Q: What does r²SCAN give for an O atom (neighbours Ga at 1.83 Å (which has 4 O), Zn at 1.97 Å (5 O), Ga at 2.00 Å (4 O); 2.43 Å from the defect) at interstitial H (charge -1; as H on metal; nearest metals Ga at 1.6 Å, Ga at 2.6 Å, In at 2.7 Å, Zn at 2.9 Å and Ga at 3.0 Å) in InGaZnO<sub>4</sub> in the amorphous phase (remark: not checked against measurements; a learned potential made the glass; usually not the lowest form at this charge; without the cell's charged background, about 0.2 eV higher per unit of positive charge; with the core hole its sign may differ)?
A: The O 1s binding energy shift without final-state effects, relative to the O average in the defect-free film is -0.62 eV and the O 1s BE shift (initial state only, same atom, defective minus pristine) is -0.65 eV.